Within DFT-LDA, Cu2ZnPbS4 (I-42m, #121) is found to have a ΔE_f of -0.46 eV per atom.
Within DFT (PBEsol), NbOSe (Cmmm) (remark: doubtful: it includes the strain energy of another functional's geometry) is found to have a ΔE_f of -1.54 eV per atom.
Si7Ge (Cm, #8) was studied in MACE-MPA-0 (machine-learned potential), where its ΔE_f equals 0.00 eV per atom.
Re3B (Cmcm, #63) was studied in DFT (PBEsol), where its ΔE_f equals -0.21 eV per atom.
AgTiS2 (R3m, #160) was studied in revPBE, where its ΔE_f equals -0.76 eV per atom.
Within AM05, InLiS (P4/mmm, #123) is found to have a ΔE_f of -0.57 eV per atom.
Within DFT (PBE), RuNiCu (P3m1, #156) is found to have a ΔE_f of 0.16 eV per atom.
Within DFT (PBEsol), Nb4C3N (Pm-3m, #221) is found to have a ΔE_f of -0.85 eV per atom.
Within PET-OMat-S (machine-learned potential), La4Bi3 (I-43d, #220) is found to have a ΔE_f of -0.91 eV per atom.
GeSi2C2Sn (P3m1) was studied in RPBE (remark: doubtful: it includes the strain energy of another functional's geometry), where its ΔE_f equals 0.48 eV per atom.
Within PBE+U, EuZnSe2 (Pnma, #62) is found to have a ΔE_f of -1.52 eV per atom.
Ag6Cu6Sn3Sb (Pmm2, #25) was studied in MACE-MPA-0 (machine-learned potential), where its ΔE_f equals 0.07 eV per atom.